DFT results

fcc Cu, W–vacancy pair moving on the Cu sublattice, path: the lowest for long-range travel; RPBE (remark: a rival form or path lies close; the same calculation in PBEsol missed its lab check); migration volume ΔVm = ∂Em/∂P -1.2 Å3; strain derivative of the migration barrier for biaxial strain in the (111) plane (tensile positive), minimum over orientations -10 meV/%; dE_m/dε for in-plane biaxial strain, (111) plane (ε > 0 in tension, max. over orientations) 35 meV/%; lowest (signed) strain coefficient of the migration energy among orientations, under uniaxial tension along [100] -75 meV/%; highest change in migration barrier per unit tensile strain over all orientations, uniaxial stress along [100] 40 meV/%
bixbyite In2O3 (Ia-3), Be migration by the vacancy mechanism, path: the lowest for long-range travel, on In's site, paired with a vacancy of In, charge -4; HSE06 (remark: the pair may not be bound; a rival form or path lies close; not checked against measurements); migration volume ΔVm = ∂Em/∂P 1.7 Å3; strain derivative of the migration barrier for biaxial strain in the (001) plane (tensile positive), minimum over orientations -75 meV/%; dE_m/dε for in-plane biaxial strain, (001) plane (ε > 0 in tension, max. over orientations) 92 meV/%; lowest (signed) strain coefficient of the migration energy among orientations, under uniaxial tension along [110] -83 meV/%; highest change in migration barrier per unit tensile strain over all orientations, uniaxial stress along [110] 40 meV/%
alpha-Al₂O₃, Ge interstitial migration, path: the lowest for long-range travel, charge +4; PBEsol (remark: a rival form or path lies close; not checked against measurements); migration volume ΔVm = ∂Em/∂P 7.2 Å3; ∂Em/∂ε_biax in the (001) plane, tensile strain positive -25 meV/%; lowest (signed) strain coefficient of the migration energy among orientations, under uniaxial tension along [100] -61 meV/%; highest change in migration barrier per unit tensile strain over all orientations, uniaxial stress along [100] 23 meV/%
zinc-blende AlAs, O interstitial migration, path: the lowest for long-range travel, charge -2; r²SCAN (remark: a rival form or path lies close; not checked against measurements); migration volume ΔVm = ∂Em/∂P -4.1 Å3; strain derivative of the migration barrier for biaxial strain in the (001) plane (tensile positive), minimum over orientations 8 meV/%; dE_m/dε for in-plane biaxial strain, (001) plane (ε > 0 in tension, max. over orientations) 44 meV/%; lowest (signed) strain coefficient of the migration energy among orientations, under uniaxial tension along [110] -66 meV/%; highest change in migration barrier per unit tensile strain over all orientations, uniaxial stress along [110] 74 meV/%